r2SCAN run on KLiMgO2 (space group C2/m) finished: valence-band separation Ev1 − Ev2 = 0.03 eV
r2SCAN+rVV10 run on C16H15NO3S2 (space group P-1, no. 2) finished: valence-band separation Ev1 − Ev2 = 0.03 eV
r2SCAN run on RhSbO4 (space group I41md, no. 109) finished: valence-band separation Ev1 − Ev2 = 0.25 eV
r2SCAN+rVV10 run on KCaYBr6 (space group P-31c, no. 163) finished: valence-band separation Ev1 − Ev2 = 0.00 eV
r2SCAN+rVV10 run on C21H14N2O3 (space group P21) finished: valence-band separation Ev1 − Ev2 = 0.00 eV
r2SCAN+rVV10 run on Cs2OsO2Cl4 (space group I4/mmm) finished: valence-band separation Ev1 − Ev2 = 1.30 eV
r2SCAN+rVV10 run on C2H4O6P2Sn2 (space group P21/c, no. 14) finished: valence-band separation Ev1 − Ev2 = 0.00 eV
r2SCAN run on Mg2TeSe (space group R-3m, no. 166) finished: valence-band separation Ev1 − Ev2 = 0.00 eV
r2SCAN+rVV10 run on Ba2GeSe2S2 (space group P21/m, no. 11) finished: valence-band separation Ev1 − Ev2 = 0.11 eV
r2SCAN+rVV10 run on C6H8Cl2N4O8 (space group P21/c, no. 14) finished: valence-band separation Ev1 − Ev2 = 0.00 eV
r2SCAN+rVV10 run on C12H9BrN2O2S (space group P-1, no. 2) finished: valence-band separation Ev1 − Ev2 = 0.24 eV
r2SCAN run on Ba2La2MgTi3O12 (space group R-3m, no. 166) finished: valence-band separation Ev1 − Ev2 = 0.02 eV